Computed values

Crystal & Case & Theory & Remark & F_Rh–V_Rh pair migration barrier along [-101] [eV] & F_Rh–V_Rh pair migration barrier along [1-21] [eV] \\
\hline
F diffusion along the coincidence interface of Rh(111) with N-terminated wurtzite AlN(000-1) & coincidence-site match of 4:3 surface cells, θ = 30°, AlN strain -0.1%, -0.1% & PBEsol & the same calculation in r2SCAN missed its lab check; an idealized interface & 1.75 & 1.75 \\